## RhAl (CsCl prototype), Σ3 (111)[1-10] symmetric tilt grain boundary, Ge on Rh site, replacing the least crowded rhodium atom, one solute atom for every 0.61 nm²
r2SCAN results
remark: not checked against measurements
segregation energy from a substitutional site in bulk RhAl (negative if bound): -0.95 eV